Calculated properties

reaction Ru(acac)2(CO)2(g) → Ru(s) + 5/2 C2H4(g) + 6 CO(g) + CH4(g), acac: acetylacetonate by optB88-vdW//rev-vdW-DF2 (remark: this method missed its lab check, putting depositions too far uphill) -> reaction energy without zero-point or thermal corrections 7.80 eV, reaction free energy at 200 °C with each gas at 1 bar 0.79 eV, reaction free energy at 300 °C with each gas at 1 bar -0.52 eV, reaction free energy at 400 °C with each gas at 1 bar -1.81 eV
reaction MoHCp(CO)3(g) → Mo(s) + 5/2 C2H2(g) + 3 CO(g) + 1/2 H2(g) by rev-vdW-DF2 (remark: this method missed its lab check, putting depositions too far uphill) -> reaction energy without zero-point or thermal corrections 8.14 eV, reaction free energy at 200 °C with each gas at 1 bar 4.09 eV, reaction free energy at 300 °C with each gas at 1 bar 3.32 eV, reaction free energy at 400 °C with each gas at 1 bar 2.57 eV
reaction Rh(acac)3(g) + 1/2 (CH3)3CNH2(g) → Rh(s) + 3 Hacac(g) + 1/2 CH3CCH(g) + 1/2 HCN(g), Hacac: acetylacetone (enol), acac: acetylacetonate by rev-vdW-DF2 (remark: this method missed its lab check, putting depositions too far uphill) -> reaction energy without zero-point or thermal corrections 1.90 eV, reaction free energy at 200 °C with each gas at 1 bar -0.56 eV, reaction free energy at 300 °C with each gas at 1 bar -1.02 eV, reaction free energy at 400 °C with each gas at 1 bar -1.46 eV
reaction MoOCl4(g) + 5/2 Si2H6(g) → MoSi2(s) + 2 SiCl2(g) + SiO(g) + 15/2 H2(g) by r²SCAN+rVV10//rev-vdW-DF2 (remark: this method missed its lab check, putting depositions too far uphill) -> reaction energy without zero-point or thermal corrections 0.46 eV, reaction free energy at 200 °C with each gas at 1 bar -3.83 eV, reaction free energy at 300 °C with each gas at 1 bar -4.63 eV, reaction free energy at 400 °C with each gas at 1 bar -5.44 eV